DFT results

Compound, Theory, E_v(film) - E_v(substrate) [eV], E_c(film) - E_c(substrate) [eV]
InGa3N4 (010) [wurtzite (11-20)] on top of AlN (10-10), r2SCAN+rVV10 with HSE06 band edges, 0.744, -2.71
ZrS2 (0001) on top of AlP (110), r2SCAN+rVV10 with HSE06 band edges, -0.462, -1.06